DFT results

crystal; symmetry; theory; result
Rb3NaAg2H6; P-3m1; DFT (r2SCAN); "electron density of states mass 1.2 m_e; effective density of conduction states at 300 K 3.2e+19 per cm³; distance to the next conduction band 1.58 eV; hole mass 1.6 m_e; hole density of states mass 6.4 m_e; effective density of valence states at 300 K 4.1e+20 per cm³"
HgAl2TeSe3; P1; r2SCAN+rVV10; "electron density of states mass 0.21 m_e; effective density of conduction states at 300 K 2.4e+18 per cm³; distance to the next conduction band 1.40 eV; hole mass 0.99 m_e; hole density of states mass 2.3 m_e; effective density of valence states at 300 K 9e+19 per cm³"
CdZnNi2F8; Cmmm; r2SCAN+U; "electron density of states mass 0.49 m_e; effective density of conduction states at 300 K 8.5e+18 per cm³; distance to the next conduction band of its spin 0.77 eV; hole mass 3.5 m_e; hole density of states mass 3.2 m_e; effective density of valence states at 300 K 1.4e+20 per cm³"
Fr3Na(O2)4; I-42m; DFT (r2SCAN); "electron density of states mass 10 m_e; effective density of conduction states at 300 K 8.5e+20 per cm³; distance to the next conduction band of its spin 0.05 eV; hole density of states mass 27 m_e; effective density of valence states at 300 K 3.4e+21 per cm³; distance to the next valence band of its spin 0.00 eV"